Calculated properties

Task: estimate the rev-vdW-DF2 result for SiH2I2 on Co/Si-terminated CoSi(100) with preadsorbed Cp (1.9 nm⁻²) (1.56 nm² of surface per periodic cell) (remark: it may split as it lands).
Answer: nearest surface Co distance from adsorbate Si 2.18 Å, nearest surface Co distance from adsorbate H 1.54 Å, nearest surface Co distance from adsorbate I 2.61 Å, maximum I–Si bond distance in the adsorbate 2.71 Å and maximum Si–H bond distance in the adsorbate 1.84 Å